DFT results

HfO6Si2 (C222, #21) | SCAN (remark: doubtful: it includes the strain energy of another functional's geometry) | heat of formation -3.23 eV per atom
C2HfN2Ta3 (P3m1, #156), -1.6% uniaxial strain along [0001] | PBE | mean ε_trans 0.492 %
Al2As6Ga3In (P3m1, #156) | HSE06@PBE | calculated energy band gap 1.04 eV
Hf2KSe6Y (Amm2, #38) | MACE-MPA-0 (machine-learned potential) | cell volume per atom 28.9 Å³/atom
N2TaV (Pmm2, #25) | PBE | heat of formation -1.12 eV per atom
V2O5 (vanadium pentoxide) (I4/mmm, #139) | PBE | mean density of states in a window of roughly ±0.2 eV centred on E_F 0.304 states/eV per atom
high quartz (silica), +1.6% biaxial strain in the (10-10) plane | PBE | average electron effective mass 0.52 m₀ [experimental value: SiO2 (amorphous): electron mass = 0.5 m_e (film, tunnelling effective mass, thermally grown thin oxide, Fowler-Nordheim tunnelling)]
Ti2SeTe3 (P3m1), on the lattice of Mo2SeTe3 | LDA+SOC | density of states at the Fermi level 0.792 states/eV per atom
ordered TiSi0.5Ge0.5N2O (P1, #1), -1% biaxial strain in the (001) plane | r2SCAN+rVV10 | average electron effective mass 2.93 m₀
Zn2SnO4 (Pbam), +0.5% biaxial strain in the (001) plane | PBEsol | cell volume per atom 11.7 Å³/atom
As2CaCd2 (P-3m1, #164), on the lattice of CaCd2P2 | B3LYP | calculated min. direct gap 1.772 eV
IrRu5 (P-6m2, #187), +2.4% uniaxial strain along [1-100] | LDA | strain-induced change in total energy 12.69 meV atom⁻¹ | uniaxial normal stress (compression negative) 12.59 GPa
As2Sn3 (Pn-3m, #224), at 0.5 GPa | WC | calculated energy band gap 0.00 eV
CuNiSn2 (P-3m1, #164), on the lattice of AuCuSn2 | PBE | mean density of states in a window of roughly ±0.2 eV centred on E_F 0.524 states/eV per atom | Fermi velocity averaged over the Fermi surface 7.047 10⁵ m/s
Co2SiV (Fm-3m, #225) | PET-OMat-S (machine-learned potential) | cell volume per atom 11.4 Å³/atom
ordered Sn0.2Si0.3Ge0.5 (I-4m2, #119) | GFN1-xTB (tight binding) | polycrystalline shear modulus in the Voigt-Reuss-Hill approximation 30.48 GPa | VRH Young's modulus 79.93 GPa | second-order elastic constant C11 116.9 GPa | second-order elastic constant C12 39.84 GPa | second-order elastic constant C13 55.61 GPa | second-order elastic constant C33 99.46 GPa
ordered Cd0.5Zn0.5Te (R3m, #160), -1.5% biaxial strain in the (0001) plane | bond-order (force field) | strain-induced change in total energy 2.745 meV atom⁻¹ | average in-plane normal stress (+ tensile, − compressive) -1.031 GPa
Mg2O4V (Fd-3m, #227) | LDA (remark: without LO-TO splitting) | highest optical phonon frequency at Γ 780 cm-1
Al4C2Ge (R3m, #160) | r2SCAN | cell volume per atom 14.3 Å³/atom
Hf2S2Se4Zr, 2D slab, -1% biaxial strain in its plane | PBEsol | CBM depth below vacuum 5.24 eV
AgBr2Na (P3m1, #156), on the lattice of NaAgCl2 | vdW-DF2 | calculated min. direct gap 2.099 eV
A-type lanthanum oxide, -1.5% biaxial strain in the (0001) plane | PBEsol | static dielectric constant κ 24.5 [experimental value: unstrained La2O3 (hexagonal, P-3m1): static permittivity = 30]
In3STe2 (P-3m1, #164), -1.5% biaxial strain in the (0001) plane | WC | mean density of states in a window of roughly ±0.2 eV centred on E_F 0.412 states/eV per atom
ordered Ga0.5Al0.5N (Pmn2_1, #31), at 4 GPa | GW (G0W0 from PBEsol) | calculated min. direct gap 4.563 eV
TaNbSb2 (Imm2) | MACE-MPA-0 (machine-learned potential) | heat of formation -0.01 eV per atom
willemite-II silicon nitride (I-43d, #220), -1.5% uniaxial strain along [111] | PBEsol (remark: doubtful) | harmonic average of the effective mass of holes over crystal directions 1.253 m₀
HfPt2Si (P2_1/m, #11) | PBE | cell volume per atom 17.2 Å³/atom
Ge2SbScTe5 (P3m1) | LDA (remark: doubtful: the gap is so narrow that the bands may be inverted) | harmonic average of the effective mass of holes over crystal directions 0.079 m₀
Ni3PbPtSi (P3m1, #156) | SevenNet-l3i5 (machine-learned potential) | lowest zone-center optical phonon frequency (negative if imaginary) 15.08 cm-1
Ga2ISb (P3m1, #156) | r2SCAN (remark: doubtful) | mean density of states in a window of roughly ±0.4 eV centred on E_F 0.264 states/eV per atom
Ti2TaCo6Al3 (Pmm2) | EAM (force field) | bulk modulus 144 GPa
ordered Mg0.5Zn0.5GeO2 (Pm, #6), Pm order with 42% unlike pairs | PBEsol | cell volume per atom 13.5 Å³/atom